Compound & Method & Remark & Allen-Feldman thermal conductivity (100 K) [W/(m K)] & Allen-Feldman thermal conductivity (150 K) [W/(m K)] & Allen-Feldman thermal conductivity (200 K) [W/(m K)] & Allen-Feldman thermal conductivity (250 K) [W/(m K)] & Allen-Feldman thermal conductivity (400 K) [W/(m K)] & Allen-Feldman thermal conductivity (500 K) [W/(m K)] \\
\hline
amorphous Sb54Te46 & r2SCAN+rVV10 & a learned potential made the glass; this method failed its lab check; its conductivities tend to be low & 0.160 & 0.167 & 0.169 & 0.170 & 0.172 & 0.172 \\
amorphous Si65H22N7C6 at 2.010 g/cm³ & r2SCAN+rVV10 & a learned potential made the glass; the alloy has partly unmixed; this method failed its lab check; its conductivities tend to be low & 0.318 & 0.415 & 0.472 & 0.506 & 0.552 & 0.565 \\